Calculated properties

At the r²SCAN+rVV10 level, the band of the Si-O stretch of OH bonded to Hf and Si (one mode per cell) at the reacting site before the step O-HfBr3* + H2O → O-HfBr2(OH)* + HBr (earlier: HfBr4 binds at O-H and loses Br as HBr) on α-cristobalite SiO2(101) surface with 4.9 single silanol groups per nm² (slab model with a cell area of 1.6 nm²) (remark: not checked against measurements; less sure, as it couples to atoms that were held) shows an infrared intensity per cell for polarization perpendicular to the surface of 38 km/mol.